First-principles data

Al(CH3CH(CH2)CH3)2(CH3) adsorbed on Al-terminated D023-ZrAl3(110) by detailed balance with unit sticking on rev-vdW-DF2 (remark: this method missed its lab check on binding energies; some starts fell apart, so it may be short-lived) => log10(k_d/s⁻¹) for desorption at 200 °C 5.0, log10(k_d/s⁻¹) for desorption at 300 °C 7.5, log10(k_d/s⁻¹) for desorption at 400 °C 9.3
adsorbed CH3C(CH2)NH2 on Pt(111) by detailed balance with unit sticking on optB88-vdW//rev-vdW-DF2 (remark: the same calculation in rev-vdW-DF2 missed its lab check on binding energies) => log10(k_d/s⁻¹) for desorption at 200 °C -1.2, log10(k_d/s⁻¹) for desorption at 300 °C 2.4, log10(k_d/s⁻¹) for desorption at 400 °C 4.8
adsorbed NH3 on Rh(100) by detailed balance with unit sticking on optB88-vdW//rev-vdW-DF2 (remark: the same calculation in rev-vdW-DF2 missed its lab check on binding energies) => log10(k_d/s⁻¹) for desorption at 200 °C 3.6, log10(k_d/s⁻¹) for desorption at 300 °C 5.5, log10(k_d/s⁻¹) for desorption at 400 °C 6.8
adsorbed AlF2I on Al-terminated NiAl(100) by detailed balance with unit sticking on optB88-vdW//rev-vdW-DF2 (remark: the same calculation in rev-vdW-DF2 missed its lab check on binding energies) => log10(k_d/s⁻¹) for desorption at 200 °C -13.8, log10(k_d/s⁻¹) for desorption at 300 °C -8.5, log10(k_d/s⁻¹) for desorption at 400 °C -4.7